Simulation summary

| Compound | System | Method | Remark | (+1/0) charge transition level above the VBM of Si₀.₇₅Ge₀.₂₅ [eV] |
|---|---|---|---|---|
| N on Si's site near the interface of SiO2 on Si0.75Ge0.25(001) strained to Si | 3.8 Å from interface 1 on the Si₀.₇₅Ge₀.₂₅ side | TASK | one site in one model; one charge is only metastable; the same calculation in HSE06 missed its lab check | -0.68 |